Computed values

| crystal | case | functional | remark | energy of molecular adsorption, with negative values meaning bound [eV] |
|---|---|---|---|---|
| clean Ru(0001) | bis(ethylcyclopentadienyl)ruthenium adsorbed on a full inhibitor layer of bis(dimethylamino)dimethylsilane (bound by SiMe2(NMe2)2 → SiC6H17N2* + ½ H2; 1.9 per nm²), less one molecule per cell,, 1.57 nm² of surface per supercell | r²SCAN+rVV10 | not checked against measurements | -1.18 |
| amorphous Al2O3 surface with an OH density of 7.2 nm⁻² | SiHCl3 adsorbed, 1.11 nm² of surface per supercell | optB88-vdW//r²SCAN+rVV10 | not checked against measurements; includes a surface proton's move; one patch of a glass that a learned potential made; the slab has a lower form | -1.01 |
| bare W(110) | MoOCl4 adsorbed on a full inhibitor layer of trimethoxy(propyl)silane (bound by Si(nPr)(OMe)3 → SiC5H13O2* + CH2O* + ½ H2; 2.0 per nm²), 1.48 nm² cell | optB88-vdW//r²SCAN+rVV10 | not checked against measurements; the adsorbed precursor is ionized, so this holds only at about one per cell | -2.80 |
| pristine TiN(100) | (1-ethyl-1,4-cyclohexadiene)(ethylbenzene)ruthenium adsorbed on a full inhibitor layer of butylphosphonic acid (bound by BuPO3H2 → PC4H10O3* + ½ H2; 5.6 per nm²), 1.78 nm² of surface per supercell | r²SCAN+rVV10 | not checked against measurements; its electronic state is in doubt | -0.52 |
| amorphous HfO2 surface with an OH density of 6.7 nm⁻² | (cyclopentadienyl)tris(dimethylamido)hafnium adsorbed on a full inhibitor layer of iodoethane (bound by EtI → C2H5* + I*; 1.7 per nm²), 1.19 nm² of surface per supercell | ωB97M-V//r²SCAN+rVV10 | not checked against measurements; one patch of a glass that a learned potential made | -1.13 |
| hydroxylated (-111) surface of monoclinic ZrO2, with 4.5 bridging OH groups per nm² | H2 adsorbed on a full inhibitor layer of aniline (bound by aniline + OH* → C6H6N* + H2O; 2.3 per nm²), 1.33 nm² of surface per supercell | rev-vdW-DF2//r²SCAN+rVV10 | r2SCAN+rVV10 missed its lab check on layers' densities and losses | -0.08 |
| NH2/NH-terminated amorphous Si3N4 (4.3 NH2/nm², 4.3 NH/nm²) | thiophene adsorbed, 1.16 nm² of surface per supercell | optB88-vdW//r²SCAN+rVV10 | not checked against measurements; one patch of a glass that a learned potential made; the slab has a lower form | -0.62 |
| clean Mo(110) | butylamine adsorbed, 1.12 nm² of surface per supercell | RPBE//r²SCAN+rVV10 | not checked against measurements | -0.37 |